Simulation summary

| crystal | symmetry | functional | result |
|---|---|---|---|
| La2NCl3 | Ibam | r²SCAN+SOC | VB spin splitting 0.00 meV; spin-splitting parameter α of the valence band 0.00 eV Å; conduction-band spin splitting 0.00 meV; conduction-band spin-splitting coefficient α 0.00 eV Å |
| CoRuZnGe | F-43m, #216 | r2SCAN | magnetic moment 0.00 μ_B/atom |
| Ba2NpMoO6 | I4/m | r²SCAN+U | mean Ba Bader volume 22.8 Å3; mean Np Bader volume 14.5 Å3; mean Mo Bader volume 12.0 Å3; mean O Bader volume 13.4 Å3 |
| Li4Sr2PbSn | Pmm2, #25 | r2SCAN | ħω_p 0.92 eV; Fermi-surface rms average of v_F 3.15 ×10⁵ m/s; ρ_0λ product 191 ×10⁻¹⁶ Ω m²; lowest plasma frequency ω_p 0.75 eV; max. plasma freq. 1.15 eV; best-axis ρλ 128 ×10⁻¹⁶ Ω m² |